Computed values

## a-InGaZnO (In:Ga:Zn = 2:3:1), Zn atom (bonded to 5 O at 2.03 to 2.12 Å), defect-free, quenched sample 3
r2SCAN with semicore states results
remark: such values missed their lab check; a learned potential made the glass
⁶⁷Zn NMR quadrupolar coupling parameter C_Q: 19.5 MHz

## clean Cu(111) surface, N atom (bonded to 2 C and Si, and to Cu of the surface) of intact adsorbed SiH2(NMe2)2, coverage 1.14 per nm²
PBEsol ΔSCF on r2SCAN+rVV10 geometries results
remark: its lab check passed, but had no case like this
binding energy of the N 1s photoemission line (zero at the Fermi level, calibrated using one measured line): 399.02 eV

## initially bare InP(110), after adsorbing 4.1 N per nm², removal of one surface atom as In(g), 1.47 nm² cell
rev-vdW-DF2//r2SCAN+rVV10 results
remark: not checked against measurements; a rebuilt layer, which a real surface needn't reach; an upper bound
ΔE_rem (minimum over sites found, any ligands supplied by the surface): 3.57 eV

## gas-phase ligand exchange WH2Cp2 + Al(C2H5)3 → WH(C2H5)Cp2 + AlH(C2H5)2
ωB97M-V//ωB97X-D3(BJ) results
remark: not checked against measurements
H(TS) − H(separated reactants) at 298 K on the singlet (S = 0) surface: 146.9 kJ/mol

## CH3CCH3* → CH3CCH2* + H* on the Ni/Si-terminated NiSi(010) surface (lattice parameters b < a < c)
r2SCAN+rVV10//rev-vdW-DF2 results
remark: the same calculation in rev-vdW-DF2 missed its lab check; the barrier may be too low, as DFT didn't follow the whole path
forward activation barrier from the adsorbed reactant: 0.95 eV

## O interstitial near the o-Hf0.5Zr0.5O2(100)/a-SiO2 interface, 3.0 Å into the orthorhombic Hf0.5Zr0.5O2 from interface 2, bonded to 1 Hf + 2 Zr at charge +1, bonded to 1 Hf + 2 Zr at charge -2
TASK results
remark: one site in one model; the defect moves or rebonds away from this site; its depth differs with its charge; the same calculation in HSE06 missed its lab check
thermodynamic transition level (0/-2) with respect to the valence band maximum of orthorhombic Hf0.5Zr0.5O2: 1.62 eV

## α-cristobalite SiO2(101) at a hydroxyl coverage of 4.9 nm⁻² (one OH per silanol Si), reaction O-Si(OEt)3* + H2O2 → O-Si(OEt)2(OOH)* + EtOH (co-reactant's ligand exchange; following O-H* + Si(OEt)4 → O-Si(OEt)3* + EtOH; the grafted Si is bonded to one O of the surface), 1.63 nm² cell
transition-state theory on HSE06-D3(BJ)//r2SCAN+rVV10 with a ωB97M-V cluster correction results
remark: r2SCAN+rVV10 missed its lab check on barriers; a lower path may exist; this method's largest rise lies between other states
common logarithm of the reaction rate in s⁻¹ per open site under 1 Torr of reactant gas at 100 °C: -7.1
common logarithm of the reaction rate in s⁻¹ per open site under 1 Torr of reactant gas at 200 °C: -5.4
common logarithm of the reaction rate in s⁻¹ per open site under 1 Torr of reactant gas at 300 °C: -4.3
common logarithm of the reaction rate in s⁻¹ per open site under 1 Torr of reactant gas at 400 °C: -3.4
log10(k/s⁻¹) from the adsorbed state at 100 °C: -3.5
log10(k/s⁻¹) from the adsorbed state at 200 °C: -0.2

## Si(OH)2F–OSiH3 + H2O (aqueous Si–O cleavage, SiO2 cluster model), 2 further explicit waters, in pure water, associative path
ωB97M-V/SMD//B3LYP-D4 results
remark: this method missed its lab check; in ωB97M-V/SMD it lies below a neighboring minimum, so is no barrier from that side
relative free energy of the second transition structure (H transfer) at 25 °C, with the sum of the isolated reactants set to zero: 57.7 kJ/mol
G(TS3, H transfer) − G(isolated reactants) at 25 °C: 56.5 kJ/mol

## In-Ga-O in the amorphous phase (In:Ga at. ratio 1:2), O atom (bonded to 3 Ga; 3.85 Å from the defect) at interstitial H (charge -1; as H on metal; nearest metals Ga at 1.7 Å, In at 2.1 Å, Ga at 2.5 Å, Ga at 3.1 Å and Ga at 3.4 Å)
r²SCAN results
remark: such values missed their lab check; a learned potential made the glass; usually not the lowest form at this charge
¹⁷O quadrupolar coupling constant C_Q: 5.92 MHz
quadrupolar asymmetry parameter ηQ: 0.21

## SiH3 on the Si-terminated RhSi(011) surface (MnP type, axes b < a < c) with a precoverage of 8.8 Cl per nm², 1.58 nm² cell
rev-vdW-DF2 results
remark: this method missed its lab check on clean surfaces
energy of formation from SiH4(g) and H2(g): -0.89 eV

## zircon-type ZrSiO4, hydrogen–aluminum defect pair (H_i–Al_Si), charge -1, spin 1/2, about C1 symmetry, nucleus: O with 1 Si at 1.61 Å and 2 Zr at 2.17 to 2.19 Å, 2.17 Å from the atom with the most spin
PBEsol on HSE06 geometries results
remark: this charge is never the stable one; the sign means little, as η is near 1
¹⁷O quadrupolar coupling constant CQ: -2.47 MHz

## amorphous In-Zn oxide (In:Zn = 2:1), O atom (bonded to 3 In and 1 Zn at 2.06 to 2.25 Å), defect-free, quenched sample 8
r2SCAN with semicore states results
remark: such values missed their lab check; a learned potential made the glass
¹⁷O quadrupolar coupling constant C_Q: 1.59 MHz

## C in Fd-3m, interstitial F, charge -1, no free-carrier scattering, 1e20 defects/cm³
HSE06 (partly with r2SCAN force constants) + T-matrix and Boltzmann transport results
remark: the same calculation in r2SCAN missed its lab check on dopants that give free carriers; may not be converged in the phonon mesh; from a small supercell, whose images affect the defect strongly; rough, as an atom is too loosely held to be harmonic
κL (300 K, massless defect, IFC perturbation only): 722 W/mK

## AlN(0001) slab with three F adatoms per four first-layer Al atoms, surface F atom (bonded to Al; 0.1 Å below the adsorbate-free surface's top heavy atom; F-Al 1.66 Å; one of 3 alike) beside intact adsorbed SiMe3Cl, coverage 1.00 per nm²
r2SCAN ΔSCF on r2SCAN+rVV10 geometries results
remark: its lab check passed, but had no case like this; the slab has an unscreened polarization field; the slab's own field lowers the top's lines by roughly 0.55 eV against the substrate's; at best metastable, as a reacted form is lower; a bond of the surface opens
F 1s BE (vs. E_vac of the adsorbate-free surface, one-point calibration to experiment): 690.19 eV

## zinc-blende SiGe in F-43m, C on Si's site next to a vacancy of Ge, an ordered alloy, net spin 0 μB at charge 0 and 1 μB at charge -1
r²SCAN results
remark: the same atoms are lower as another defect; the spin is unsure; may be a broken-symmetry spin state
ΔQ in the one-dimensional configuration coordinate diagram (0/-1): 5.25 amu^½ Å
maximum displacement of any atom between the q = 0 and q = -1 geometries: 0.52 Å

## undercoordinated Si atom with one dangling bond and one bond each to Ge, O and Si in the vicinity of the interface of SiO2 with strained Si0.5Ge0.5(001) lattice-matched to Si, 0.7 Å into the Si0.5Ge0.5 from interface 2, total charge 0, reaction: Si• + HF → Si-F + H
RPBE results
remark: one path at one site in one model; the released atom ends up bonded, not free; an end point may not be fully relaxed; the path dips below its start; the path dips below its end; not checked against measurements
energy change of the reaction (products minus reactants): -0.99 eV

## boundary diffusion of interstitial B along the [1-10]-axis Σ3 (111) symmetric tilt grain boundary in CsCl-type RuAl
RPBE results
remark: not checked against measurements; some host atoms leave their sites in the lowest form
Em along [1-10]: 0.79 eV
Em along [11-2]: 0.79 eV
lowest activation energy for migration along the boundary minus that in the bulk: -0.50 eV
migration barrier in the easiest direction minus the bulk's, plus the segregation energy: -0.60 eV

## gas-phase dissociation Pt(OH)(hfac)⁺ → Pt(OH)⁺ + hfac, hfac: hexafluoroacetylacetonato
ωB97M-V//ωB97X-D3(BJ) results
remark: not checked against measurements
energy of dissociation at 0 K: 3.78 eV

## the reaction WO2F2* → WO2F* + F* on Si-terminated tetragonal WSi2(112) precovered with 4.8 O per nm², 1.24 nm² cell
r2SCAN+rVV10//rev-vdW-DF2 results
remark: this method puts whole depositions too far uphill; the surface itself rearranges
ΔE_rxn (species adsorbed separately): -0.53 eV

## amorphous In-Ga-Zn oxide (In:Ga:Zn = 1:4:1), Ga atom (bonded to 4 O; 2.30 Å from the defect) at an O vacancy with one H 3.1 Å away (charge -1; as H on metal; the missing O was bonded to 3 Ga; the metals nearest to the vacant site are Ga at 1.6 Å, Ga at 2.3 Å, Ga at 2.6 Å, Ga at 3.0 Å and Zn at 3.2 Å)
HSE06 on r2SCAN geometries results
remark: such values missed their lab check; a learned potential made the glass; it may ionize in a larger cell; metals trap two of the electrons, and in HSE06 such forms are almost never as stable as charge +1; includes a lasting rearrangement of the glass
C_Q (e²qQ/h) of ⁷¹Ga: -15.1 MHz

## gas-phase dissociative electron attachment e⁻ + LaCp2H → LaCp2 + H⁻
B2GP-PLYP-D3(BJ)//ωB97X-D3(BJ) results
remark: not checked against measurements
thermochemical threshold at 0 K: 2.32 eV

## gaseous Ru(CO)3(OH2), name: aquatricarbonylruthenium
CCSD(T)//ωB97X-D3(BJ) results
remark: not checked against measurements
vertical ionization energy: 7.84 eV
ionization energy (adiabatic): 6.97 eV
vertical EA: 0.53 eV
adiabatic electron affinity for forming the anion as weakly bound fragments: 1.17 eV
VDE of the anion (dissociated into weakly bound fragments): 2.43 eV

## reaction Ni(acac)2* → Ni(acac)* + acac* on Al/Ni-terminated NiAl(110) precovered with 21.9 Ni per nm², 1.64 nm² cell, acac: acetylacetonate
optB88-vdW//rev-vdW-DF2 results
remark: the same calculation in rev-vdW-DF2 missed its lab check on clean surfaces' barriers; only an estimate, as no saddle converged
energy of the activated complex relative to the reactant in the gas phase: -2.44 eV

## Ru at the coincidence interface of Mo(110) with Ti(0001), one solute atom per 1.05 nm², matched at 15:14 surface cells, rotated by 0.4°, Ti strained by 1.4% and -0.6%
r²SCAN results
remark: not checked against measurements; an idealized interface, with no sites tried inside the Ti; the partner has distorted; may depend strongly on the coverage; a lower, rearranged form isn't counted; the host has moments that may be an artifact
solute segregation energy from a bulk Mo substitutional site to the Ti fracture surface (negative = favourable): -0.75 eV

## rutile-structured TiO2 with Ti-site C substitution (1 in 16 f.u.), stress-free, space group Cm, the ideal rutile cell's axes a ≤ b
LDA results
remark: not checked against measurements; undoped rutile TiO2 comes out much too soft; includes local shifts around the defects
average Ti polar off-centering along a: 0.007 Å
mean polar off-centring of titanium along the b axis: 0.042 Å
average polar shift of Ti in the c direction: 0.000 Å

## the gas-phase ligand exchange Mo(CH2CHCH2)4 + SiH2Cl2 → Mo(CH2CHCH2)3Cl + SiH2ClCH2CHCH2
ωB97M-V//ωB97X-D3(BJ) results
quantum tunnelling correction factor at 100 °C from the Eckart model for the highest transition state: 1
quantum tunnelling correction factor at 200 °C from the Eckart model for the highest transition state: 1
quantum tunnelling correction factor at 300 °C from the Eckart model for the highest transition state: 1
quantum tunnelling correction factor at 400 °C from the Eckart model for the highest transition state: 1

## clean Rh(111) surface, band of the Rh-F stretch of F bonded to Mo and Rh (mixed with the skeletal bend at Mo bonded to five F and three Rh; 2 modes per cell) at the reacting site after the step MoF6 → MoF5* + F*, 1.0 nm² cell
PBEsol results
remark: the product may have lower forms
mean length of the bonds involved in the stretch: 2.199 Å

## otherwise H-saturated Si(110) surface, band of the Si-H stretch of SiH bonded to three Si (the higher in wavenumber of 2 such; one mode per cell) at the reacting site after the step SiH3CH3(g) → SiH3* + CH3* (at two bonded surface atoms (bare Si and bare Si)), 1.3 nm² cell
PBEsol results
remark: the product may have lower forms
mean length of the bonds involved in the stretch: 1.505 Å

## a-SiOₓ with x = 1.5 and one extra Co atom, charge -1, Fermi level at mid-gap, mean over cells' lowest sites
HSE06 on r2SCAN geometries results
remark: not checked against measurements; the glass is a bond-switching model
incorporation energy relative to an isolated Co atom: -0.44 eV

## m-hafnium(IV) oxide, titanium–sulfur defect pair (Ti_Hf–S_O), charge +1, spin 1/2, on the O site with 3 Hf at a mean 2.08 Å, about C1 symmetry, nucleus: O with 4 Hf at 2.15 to 2.26 Å, 2.89 Å from the atom with the most spin
HSE06 results
remark: this charge is never the stable one
p-orbital spin population in the atom's PAW sphere: 0.028 electrons

## hexagonal La2O3 in P-3m1, Fe on La's site, charge +2, spin 7/2, about Cs symmetry, nucleus: O with 1 Fe at 1.91 Å and 3 La at 2.36 to 2.43 Å, 1.91 Å from the atom with the most spin
r2SCAN on HSE06 geometries results
remark: in a test radical the isotropic part was over 25% off the all-electron value
isotropic ¹⁷O HFCC: -10.3 MHz
anisotropic part b of the ¹⁷O hyperfine interaction (A∥ = a_iso + 2b): -1.90 MHz

## 4H-SiC in P63mc, F on C's site next to Si on C's site, 4H polytype, charge 0, spin 1/2, on the quasi-cubic site of C and the quasi-cubic site of C, about C1 symmetry, nucleus: Si with 3 C at 1.86 to 1.88 Å, with the most spin
HSE06 results
remark: the isotropic part lacks core polarization
Fermi-contact hyperfine coupling a for silicon-29: -419 MHz
anisotropic part b of the silicon-29 hyperfine interaction (where A∥ = a + 2b): -55.8 MHz